Computed values

[SevenNet-l3i5 (machine-learned potential)] RuIr₅ (#65), +3% biaxial strain in the (001) plane, other dimensions held (remark: without LO-TO splitting): maximum zone-center phonon frequency (no LO-TO splitting) = 203 cm⁻¹
[HISS] AgCuZn2 (I4/mmm): calculated E_gap = 0.0 eV
[r2SCAN] Sc₂GaC (#160): DOS near E_F (about ±0.2 eV) = 0.466 states/eV per atom, average band velocity magnitude at E_F = 3.410 10⁵ m/s, orientationally averaged unscreened plasma frequency = 3.567 eV, ħω_p,ab = 4.204 eV, ħω_p,c = 1.682 eV, mean ρ_0 × λ over crystal directions = 23.88 10⁻¹⁶ Ω m²
[PBEsol] Ti₆Mn₃TlCd₂ (#65): atomic volume = 16 Å³/atom
[HSE06] Pt₃Cd (#221), +1.6% biaxial strain in the (001) plane: calculated E_gap = 0.0 eV
[LDA] Cs₃RbAs₄H₄ (#1), at 2 GPa: atomic volume = 22 Å³/atom
[PBEsol] K3NaMoWO8 (P3m1), +0.5% uniaxial strain along [11-20]: lowest optical phonon frequency at Γ (imaginary shown as negative) = -37.59 cm⁻¹
[TM] NbNi₂ (#71): E_form = -0.2 eV atom⁻¹
[r2SCAN] CuAgMnSnSe₄ (#82): atomic volume = 25 Å³/atom
[PBEsol+D3(BJ)] K₃La₃S₃TeSe₂ (#8) (remark: doubtful: it includes the strain energy of another functional's geometry): KLaSSe–KLaSTe mixing energy (R3m endmembers as reference) = 4.580 meV/atom
[r2SCAN] BaSrB₂Se₅ (#1): E_form = -1.1 eV atom⁻¹
[PET-MAD-S 1.6 (machine-learned potential)] CsKSe6At2 (R3): atomic volume = 48 Å³/atom
[HSE06] YTiN (#129): atomic volume = 16 Å³/atom
[PBEsol] Fe₂CoNi₅ (#10): K_0 = 226 GPa
[LDA] MnAlPb (I4mm) (remark: doubtful: it relaxed to a cell whose proportions differ from the given one's by over 8%): atomic volume = 18 Å³/atom
[BEEF-vdW] MgAg2SnSSe3 (Cm): E_form = -0.5 eV atom⁻¹